HSE06 ΔSCF gives a Si atom (bonded to 5 O at 1.65 to 1.84 Å; 1.8 Å from the defect's centre; 2.3 Å into the amorphous SiO2 from the interface) at an O dangling bond (backed by one Si) (charge -1; 2.6 Å into the amorphous SiO2 from the interface) in a stack of SiO2/Si(001) (model 2) (remark: atoms' shifts narrowly missed their lab check; one small model of the interface; the frozen core made Si's shifts 12% too large in test molecules) a defect-induced shift in the Si 2p binding energy of the same atom of -1.30 eV.